DFT results

With WC, we obtain for the (110) ZrTiSi4 surface [#22] (4.3-Å-thick slab) an electronic density of states near the Fermi level (within about 0.2 eV) of 0.414 states/eV per atom. Calculations on the (110) surface of Nb4PBr [P4mm] (4.8 Å film) with PBE (remark: doubtful) yield an electronic density of states near the Fermi level (within about 0.2 eV) of 0.468 states/eV per atom. With r2SCAN, we obtain for the (11-20) WMoN surface [#160] (5.7-Å-thick slab) an electronic density of states near the Fermi level (within about 0.2 eV) of 0.645 states/eV per atom. With r2SCAN, we obtain for the (100) B11 TiAg surface [#129] (5.7-Å-thick slab) an electronic density of states near the Fermi level (within about 0.2 eV) of 0.990 states/eV per atom. Calculations on a (100) thin film of TiIrSi2 (film thickness ~8 Å, plane indexed on the ordered lattice) with r2SCAN yield an electronic density of states near the Fermi level (within about 0.2 eV) of 0.514 states/eV per atom. Calculations on the (0001) surface of TaGeSi [P3212] (4.4 Å film) with PBE yield an electronic density of states near the Fermi level (within about 0.2 eV) of 0.518 states/eV per atom. Calculations on Ge2SiC [#156] with PBE yield an electronic density of states near the Fermi level (within about 0.2 eV) of 0.148 states/eV per atom and a Fermi-surface average of v_F of 3.948 10⁵ m/s. With PBE, we obtain for the (001) ruthenium(IV) oxide surface [#136] (6.2-Å-thick slab) an electronic density of states near the Fermi level (within about 0.2 eV) of 0.585 states/eV per atom. Calculations on the (10-10) MgYGa surface [#189] (12.3-Å-thick slab) with LDA yield an electronic density of states near the Fermi level (within about 0.2 eV) of 0.697 states/eV per atom. Calculations on the (010) IrPd2NiGe2 surface [#11] (5.7-Å-thick slab) with rVV10 yield an electronic density of states near the Fermi level (within about 0.2 eV) of 0.579 states/eV per atom. Calculations on the (010) CoFe surface [#65] (4.0-Å-thick slab) with PBEsol yield an electronic density of states near the Fermi level (within about 0.2 eV) of 0.822 states/eV per atom, a spin polarization ratio near the Fermi energy of -61.68 % and a maximum local spin moment of 2.809 μ_B. Calculations on the (110) TiMoN surface [#109] (7.4-Å-thick slab) with PBE yield an electronic density of states near the Fermi level (within about 0.2 eV) of 0.826 states/eV per atom.